{"formula": "Na4BaGe2Si10B2O30", "sg": "P-1", "case": "neutral O vacancy", "xc": "DFT (r2SCAN)", "change of the net moment by a vacancy [μB]": 0.00}